With r²SCAN, we obtain for an O atom (bonded to 1 In and 3 Zn; 3.18 Å from the defect) at interstitial H (charge +1; as a hydroxyl; nearest metals Ga at 2.5 Å, Zn at 2.5 Å, Zn at 2.7 Å, Ga at 2.8 Å and Ga at 3.0 Å) in non-crystalline InGaZnO4 (remark: not checked against measurements; a learned potential made the glass; includes a lasting rearrangement of the glass; without the cell's charged background, about 0.2 eV higher per unit of positive charge; with the core hole its sign may differ) an initial-state O 1s binding-energy shift (relative to its element's mean in the defect-free film) of 0.09 eV and an initial-state O 1s binding-energy shift (relative to the same atom without the defect) of 0.01 eV. Calculations on an O atom (bonded to 1 In and 2 Ga; 2.07 Å from the defect) at interstitial H (charge +1; as a hydroxyl; nearest metals In at 2.6 Å, In at 2.7 Å, Ga at 2.9 Å, In at 3.0 Å and Ga at 3.1 Å) in amorphous mixed oxide of indium, gallium and zinc in the atomic proportions 3:1:2 with r²SCAN (remark: not checked against measurements; a learned potential made the glass; without the cell's charged background, about 0.2 eV higher per unit of positive charge; with the core hole its sign may differ) yield an initial-state O 1s binding-energy shift (relative to its element's mean in the defect-free film) of 0.85 eV and an initial-state O 1s binding-energy shift (relative to the same atom without the defect) of 0.30 eV. Calculations on an O atom (bonded to 1 Ga and 2 Zn; 3.55 Å from the defect) at an O vacancy holding one H (charge -1; as H on metal; the missing O was bonded to 1 In and 2 Zn; nearest metals Zn at 1.6 Å, Zn at 1.9 Å, In at 2.0 Å, Zn at 3.0 Å and Zn at 3.1 Å) in amorphous mixed oxide of indium, gallium and zinc in the atomic proportions 1:1:2 with r²SCAN (remark: not checked against measurements; a learned potential made the glass; it may ionize in a larger cell; metals trap two of the electrons, and in HSE06 such forms are almost never as stable as charge +1; without the cell's charged background, about 0.2 eV higher per unit of positive charge; with the core hole its sign may differ) yield an initial-state O 1s binding-energy shift (relative to its element's mean in the defect-free film) of -0.22 eV and an initial-state O 1s binding-energy shift (relative to the same atom without the defect) of -0.19 eV. Calculations on an O atom (bonded to 1 Ga and 3 Zn; to 1 Ga and 2 Zn without the defect; 3.37 Å from the defect) at an O vacancy holding one H (charge -1; as H on metal; the missing O was bonded to 1 Ga and 3 Zn; nearest metals Ga at 1.6 Å, Zn at 1.6 Å, Ga at 2.0 Å, Ga at 3.2 Å and Ga at 3.3 Å) in amorphous In-Ga-Zn oxide (In:Ga:Zn = 1:3:2) with r²SCAN (remark: not checked against measurements; a learned potential made the glass; it may ionize in a larger cell; metals trap two of the electrons, and in HSE06 such forms are almost never as stable as charge +1; without the cell's charged background, about 0.2 eV higher per unit of positive charge; with the core hole its sign may differ) yield an initial-state O 1s binding-energy shift (relative to its element's mean in the defect-free film) of -0.22 eV and an initial-state O 1s binding-energy shift (relative to the same atom without the defect) of 0.06 eV.